First-principles data

| compound | space group | system | theory | V_0 (LDA) [Å³/atom] | LDA formation energy [eV per atom] |
|---|---|---|---|---|---|
| Zr2Ta3Ge4 | P21/c, monoclinic | compare: elements | DFT (LDA) | 16.70 | -0.708 |